Within r²SCAN, an O atom (bonded to 4 Zn; 3.12 Å from the defect) at interstitial H (charge -1; as H on metal; nearest metals Zn at 1.7 Å, Zn at 1.7 Å, Zn at 2.6 Å, Ga at 2.6 Å and Zn at 3.4 Å) in amorphous oxide of Ga and Zn in the atomic ratio 1:2 (remark: such values missed their lab check; a learned potential made the glass; usually not the lowest form at this charge) is found to have a ¹⁷O quadrupolar coupling constant C_Q of -1.88 MHz and an electric-field-gradient (EFG) asymmetry η of 0.13.
An O atom (bonded to 3 Ga; 2.92 Å from the defect) at an O vacancy (charge +2; the missing O was bonded to 3 Ga; nearest metals Ga at 2.0 Å, Ga at 2.1 Å, Ga at 2.2 Å, Zn at 2.7 Å and Zn at 3.1 Å) in amorphous In-Ga-Zn-O (In:Ga:Zn = 1:2:1) was studied in r²SCAN (remark: such values missed their lab check; a learned potential made the glass), where its ¹⁷O quadrupolar coupling constant C_Q equals 5.88 MHz and its electric-field-gradient (EFG) asymmetry η equals 0.27.
An O atom (bonded to 1 In, 1 Ga and 2 Zn; 3.05 Å from the defect) at interstitial H (charge -1; as H on metal; nearest metals Zn at 1.7 Å, In at 1.9 Å, Zn at 2.9 Å, In at 2.9 Å and In at 3.4 Å) in low-density amorphous InGaZnO4 (5.53 g/cm³) was studied in LAK on r²SCAN geometries (remark: such values missed their lab check; a learned potential made the glass; usually not the lowest form at this charge), where its ¹⁷O quadrupolar coupling constant C_Q equals -3.24 MHz.
Within r²SCAN, an O atom (bonded to 2 In and 2 Ga; to 1 In and 2 Ga without the defect; 3.86 Å from the defect) at an O vacancy holding one H (charge +1; as H on metal; the missing O was bonded to 3 Ga; nearest metals Ga at 2.0 Å, Ga at 2.2 Å, Ga at 2.7 Å, Ga at 3.0 Å and Ga at 3.3 Å) in amorphous oxide of In and Ga in the atomic ratio 1:5 (remark: such values missed their lab check; a learned potential made the glass; includes a lasting rearrangement of the glass; the sign means little, as η is near 1) is found to have a ¹⁷O quadrupolar coupling constant C_Q of 1.93 MHz and an electric-field-gradient (EFG) asymmetry η of 0.96.
Within r²SCAN, an O atom (bonded to 3 In; 3.08 Å from the defect) at interstitial H (charge +1; as a hydroxyl; nearest metals In at 2.6 Å, Ga at 2.6 Å, In at 2.8 Å, In at 3.1 Å and In at 3.1 Å) in amorphous In-Ga-Zn oxide (In:Ga:Zn = 3:2:1) (remark: such values missed their lab check; a learned potential made the glass; includes a lasting rearrangement of the glass) is found to have a ¹⁷O quadrupolar coupling constant C_Q of 2.21 MHz and an electric-field-gradient (EFG) asymmetry η of 0.40.
Within r²SCAN, an O atom (of a hydroxyl; neighbours Zn at 2.02 Å (which has 4 O), In at 2.24 Å (5 O); H at 0.985 Å; 0.98 Å from the defect) at interstitial H (charge -1; as a hydroxyl; nearest metals Zn at 2.4 Å, Zn at 2.4 Å, Zn at 2.6 Å, In at 2.6 Å and In at 2.7 Å) in amorphous In-Ga-Zn-O (In:Ga:Zn = 3:1:2) (remark: such values missed their lab check; a learned potential made the glass; it may ionize in a larger cell; metals trap two of the electrons, and in HSE06 such forms are almost never as stable as charge +1; the sign means little, as η is near 1) is found to have a ¹⁷O quadrupolar coupling constant C_Q of -5.06 MHz and an electric-field-gradient (EFG) asymmetry η of 0.88.
An O atom (bonded to 3 In and 1 Zn; 3.68 Å from the defect) at interstitial H (charge -1; as a hydroxyl; nearest metals In at 2.6 Å, In at 2.6 Å, Zn at 2.7 Å, In at 2.7 Å and Zn at 2.7 Å) in amorphous oxide of In and Zn in the atomic ratio 1:1 was studied in HSE06 on r²SCAN geometries (remark: such values missed their lab check; a learned potential made the glass; the structure isn't a minimum in HSE06; it may ionize in a larger cell; metals trap two of the electrons, and in HSE06 such forms are almost never as stable as charge +1; includes a lasting rearrangement of the glass), where its ¹⁷O quadrupolar coupling constant C_Q equals 2.68 MHz.
An O atom (bonded to 2 In and 1 Ga; 3.95 Å from the defect) at interstitial H (charge -1; as a hydroxyl; nearest metals Zn at 2.5 Å, In at 2.6 Å, In at 2.7 Å, In at 3.4 Å and In at 3.6 Å) in amorphous In-Ga-Zn-O (In:Ga:Zn = 10:1:1) was studied in HSE06 on r²SCAN geometries (remark: such values missed their lab check; a learned potential made the glass; it may ionize in a larger cell; metals trap two of the electrons, and in HSE06 such forms are almost never as stable as charge +1; includes a lasting rearrangement of the glass), where its ¹⁷O quadrupolar coupling constant C_Q equals 5.65 MHz.
Within LAK on r²SCAN geometries, an O atom (bonded to 2 In and 2 Zn; 3.72 Å from the defect) at interstitial H (charge -1; as H on metal; nearest metals Zn at 1.6 Å, In at 1.9 Å, Zn at 2.7 Å, Zn at 2.8 Å and Zn at 2.8 Å) in amorphous oxide of In and Zn in the atomic ratio 1:2 (remark: such values missed their lab check; a learned potential made the glass; the structure isn't a minimum in HSE06; usually not the lowest form at this charge) is found to have a ¹⁷O quadrupolar coupling constant C_Q of 2.18 MHz.
Within r²SCAN, an O atom (bonded to 2 In and 1 Zn; 2.95 Å from the defect) at an O vacancy holding one H (charge +1; as H on metal; the missing O was bonded to 1 In, 1 Ga and 2 Zn; nearest metals Ga at 1.7 Å, Zn at 2.1 Å, In at 2.5 Å, Zn at 2.8 Å and Zn at 3.5 Å) in amorphous In-Ga-Zn-O (In:Ga:Zn = 4:2:3) (remark: such values missed their lab check; a learned potential made the glass) is found to have a ¹⁷O quadrupolar coupling constant C_Q of 4.67 MHz and an electric-field-gradient (EFG) asymmetry η of 0.56.
Within LAK on r²SCAN geometries, an O atom (bonded to 1 In and 2 Ga at 1.86 to 2.07 Å) in amorphous In-Ga-Zn oxide (In:Ga:Zn = 2:2:1) (defect-free, quenched sample 4) (remark: such values missed their lab check; a learned potential made the glass) is found to have a ¹⁷O quadrupolar coupling constant C_Q of 3.44 MHz.
An O atom (bonded to 3 In and 1 Zn at 1.98 to 2.22 Å) in amorphous In-Ga-Zn oxide (In:Ga:Zn = 2:3:1) (defect-free, quenched sample 2) was studied in HSE06 on r²SCAN geometries (remark: such values missed their lab check; a learned potential made the glass), where its ¹⁷O quadrupolar coupling constant C_Q equals 1.51 MHz.
An O atom (bonded to 3 Ga at 1.85 to 1.95 Å) in amorphous oxide of Ga and Zn in the atomic ratio 2:1 (quenched, defect-free, sample ID 1) was studied in r²SCAN (remark: such values missed their lab check; a learned potential made the glass), where its ¹⁷O quadrupolar coupling constant C_Q equals 6.45 MHz and its electric-field-gradient (EFG) asymmetry η equals 0.24.
An O atom (bonded to 2 In and 1 Zn at 1.99 to 2.09 Å) in amorphous In-Ga-Zn oxide (In:Ga:Zn = 4:1:1) (defect-free, quenched sample 3) was studied in r²SCAN with semicore states (remark: such values missed their lab check; a learned potential made the glass), where its ¹⁷O quadrupolar coupling constant C_Q equals 5.55 MHz.
Within r²SCAN, an O atom (bonded to 4 Zn; 3.90 Å from the defect) at interstitial H (charge -1; as H on metal; nearest metals Zn at 1.7 Å, Zn at 1.7 Å, In at 2.8 Å, Ga at 3.0 Å and Zn at 3.4 Å) in amorphous In-Ga-Zn-O (In:Ga:Zn = 1:1:4) (remark: such values missed their lab check; a learned potential made the glass; usually not the lowest form at this charge; the sign means little, as η is near 1) is found to have a ¹⁷O quadrupolar coupling constant C_Q of 3.45 MHz and an electric-field-gradient (EFG) asymmetry η of 0.93.
An O atom (bonded to 2 In and 1 Ga; 3.68 Å from the defect) at interstitial H (charge +1; as a hydroxyl; nearest metals In at 2.5 Å, Ga at 2.6 Å, In at 2.7 Å, In at 2.7 Å and In at 2.8 Å) in amorphous In-Ga-Zn-O (In:Ga:Zn = 3:1:1) was studied in r²SCAN (remark: such values missed their lab check; a learned potential made the glass), where its ¹⁷O quadrupolar coupling constant C_Q equals 4.33 MHz and its electric-field-gradient (EFG) asymmetry η equals 0.63.
Within HSE06 on r²SCAN geometries, an O atom (bonded to 1 Ga and 3 Zn at 1.90 to 2.16 Å) in amorphous oxide of Ga and Zn in the atomic ratio 1:5 (quenched, defect-free, sample ID 2) (remark: such values missed their lab check; a learned potential made the glass) is found to have a ¹⁷O quadrupolar coupling constant C_Q of -3.04 MHz.
Within r²SCAN, an O atom (bonded to 1 In, 1 Ga and 2 Zn; 2.89 Å from the defect) at an O vacancy (charge +2; the missing O was bonded to 1 Ga and 2 Zn; nearest metals Zn at 1.9 Å, Ga at 2.4 Å, Zn at 2.5 Å, Ga at 2.8 Å and Zn at 3.6 Å) in amorphous In-Ga-Zn oxide (In:Ga:Zn = 1:3:6) (remark: such values missed their lab check; a learned potential made the glass) is found to have a ¹⁷O quadrupolar coupling constant C_Q of 4.57 MHz and an electric-field-gradient (EFG) asymmetry η of 0.27.
Within r²SCAN, an O atom (bonded to 3 Zn; 2.97 Å from the defect) at an O vacancy holding one H (charge +1; as H on metal; the missing O was bonded to 4 Zn; nearest metals Zn at 1.7 Å, Zn at 2.0 Å, Zn at 2.4 Å, Zn at 2.6 Å and Zn at 3.4 Å) in amorphous oxide of In and Zn in the atomic ratio 1:3 (remark: such values missed their lab check; a learned potential made the glass; includes a lasting rearrangement of the glass) is found to have a ¹⁷O quadrupolar coupling constant C_Q of -2.96 MHz and an electric-field-gradient (EFG) asymmetry η of 0.84.
Within r²SCAN, an O atom (bonded to 4 In at 2.18 to 2.31 Å) in a-In2O3 (quenched, defect-free, sample ID 3) (remark: such values missed their lab check; a learned potential made the glass) is found to have a ¹⁷O quadrupolar coupling constant C_Q of -1.86 MHz and an electric-field-gradient (EFG) asymmetry η of 0.60.
Within HSE06 on r²SCAN geometries, an O atom (bonded to 2 Ga and 1 Zn; 2.99 Å from the defect) at interstitial H (charge +1; as a hydroxyl; nearest metals Zn at 2.2 Å, Zn at 2.4 Å, Ga at 2.4 Å, Zn at 2.5 Å and Zn at 2.5 Å) in amorphous In-Ga-Zn oxide (In:Ga:Zn = 1:3:2) (remark: such values missed their lab check; a learned potential made the glass) is found to have a ¹⁷O quadrupolar coupling constant C_Q of 4.00 MHz.
Within HSE06 on r²SCAN geometries, an O atom (bonded to 3 In and 1 Zn at 2.02 to 2.31 Å) in amorphous In-Ga-Zn-O (In:Ga:Zn = 5:1:3) (quenched, defect-free, sample ID 3) (remark: such values missed their lab check; a learned potential made the glass) is found to have a ¹⁷O quadrupolar coupling constant C_Q of 3.47 MHz.
An O atom (bonded to 1 In and 3 Zn at 1.95 to 2.40 Å) in amorphous In-Ga-Zn-O (In:Ga:Zn = 2:1:2) (quenched, defect-free, sample ID 2) was studied in HSE06 on r²SCAN geometries (remark: such values missed their lab check; a learned potential made the glass), where its ¹⁷O quadrupolar coupling constant C_Q equals 2.66 MHz.
An O atom (bonded to 1 In, 1 Ga and 1 Zn; 2.62 Å from the defect) at interstitial H (charge -1; as a hydroxyl; nearest metals In at 2.5 Å, In at 2.6 Å, In at 2.8 Å, Zn at 2.8 Å and Ga at 3.0 Å) in amorphous In-Ga-Zn oxide (In:Ga:Zn = 1:1:2) was studied in HSE06 on r²SCAN geometries (remark: such values missed their lab check; a learned potential made the glass; metals trap two of the electrons, and in HSE06 such forms are almost never as stable as charge +1; includes a lasting rearrangement of the glass), where its ¹⁷O quadrupolar coupling constant C_Q equals 5.95 MHz.
Within LAK on r²SCAN geometries, an O atom (bonded to 3 Ga; 3.40 Å from the defect) at an O vacancy (charge +2; the missing O was bonded to 4 Ga; nearest metals Ga at 2.1 Å, Ga at 2.2 Å, Ga at 2.3 Å, Ga at 2.4 Å and Ga at 3.3 Å) in amorphous Ga2O3 (remark: such values missed their lab check; a learned potential made the glass) is found to have a ¹⁷O quadrupolar coupling constant C_Q of 3.21 MHz.
Within HSE06 on r²SCAN geometries, an O atom (bonded to 1 In and 3 Zn at 1.99 to 2.09 Å) in amorphous oxide of In and Zn in the atomic ratio 1:5 (quenched, defect-free, sample ID 2) (remark: such values missed their lab check; a learned potential made the glass) is found to have a ¹⁷O quadrupolar coupling constant C_Q of -3.18 MHz.
Within r²SCAN, an O atom (neighbours Ga at 1.86 Å (which has 4 O), Ga at 1.92 Å (4 O), In at 2.12 Å (6 O), In at 2.62 Å (6 O); 2.42 Å from the defect) at interstitial H (charge -1; as H on metal; nearest metals Ga at 1.9 Å, In at 2.0 Å, Zn at 2.5 Å, In at 3.0 Å and In at 3.1 Å) in amorphous In-Ga-Zn-O (In:Ga:Zn = 2:1:1) (remark: such values missed their lab check; a learned potential made the glass; usually not the lowest form at this charge; the sign means little, as η is near 1) is found to have a ¹⁷O quadrupolar coupling constant C_Q of -2.33 MHz and an electric-field-gradient (EFG) asymmetry η of 0.88.
An O atom (bonded to 4 In; 2.90 Å from the defect) at an O vacancy (charge 0; the missing O was bonded to 3 In; nearest metals In at 1.6 Å, In at 2.0 Å, In at 2.3 Å, In at 3.6 Å and In at 3.6 Å) in amorphous oxide of In and Zn in the atomic ratio 2:1 was studied in r²SCAN (remark: such values missed their lab check; a learned potential made the glass; it may ionize in a larger cell), where its ¹⁷O quadrupolar coupling constant C_Q equals 2.16 MHz and its electric-field-gradient (EFG) asymmetry η equals 0.50.
Within r²SCAN, an O atom (neighbours Zn at 1.91 Å (which has 3 O), Ga at 2.00 Å (5 O), In at 2.20 Å (7 O), In at 2.55 Å (5 O); 2.71 Å from the defect) at an O vacancy holding one H (charge -1; as H on metal; the missing O was bonded to 3 In; nearest metals In at 1.9 Å, In at 2.2 Å, In at 2.4 Å, In at 2.5 Å and Ga at 3.6 Å) in amorphous In-Ga-Zn oxide (In:Ga:Zn = 5:1:6) (remark: such values missed their lab check; a learned potential made the glass; it may ionize in a larger cell; metals trap two of the electrons, and in HSE06 such forms are almost never as stable as charge +1; includes a lasting rearrangement of the glass) is found to have a ¹⁷O quadrupolar coupling constant C_Q of -2.00 MHz and an electric-field-gradient (EFG) asymmetry η of 0.45.
An O atom (bonded to 2 In and 1 Ga; 3.61 Å from the defect) at an O vacancy holding one H (charge -1; as H on metal; the missing O was bonded to 4 In; nearest metals In at 2.0 Å, In at 2.1 Å, In at 2.2 Å, In at 2.8 Å and Ga at 3.3 Å) in amorphous oxide of In and Ga in the atomic ratio 1:2 was studied in LAK on r²SCAN geometries (remark: such values missed their lab check; a learned potential made the glass; metals trap two of the electrons, and in HSE06 such forms are almost never as stable as charge +1), where its ¹⁷O quadrupolar coupling constant C_Q equals 5.43 MHz.